Computed values

Q: What does PET-MAD, by classical dynamics at 300 K give for CsBa11Th4Au24Zn8 (#191) (temperature: 1200)?
A: The linear thermal expansion coefficient at 300 K from molecular dynamics with a universal interatomic potential is 15.9 ppm/K.

Task: estimate the PET-MAD, by classical dynamics at 300 K result for Re23OsAl24Si24 (#38) (temperature: 1200).
Answer: linear thermal expansion coefficient at 300 K from molecular dynamics with a universal interatomic potential 8.6 ppm/K

Task: estimate the PET-OMat, by classical dynamics at 300 K result for TiMnCo (#74) (temperature: 1600).
Answer: linear thermal expansion coefficient at 300 K from molecular dynamics with a universal interatomic potential 11.7 ppm/K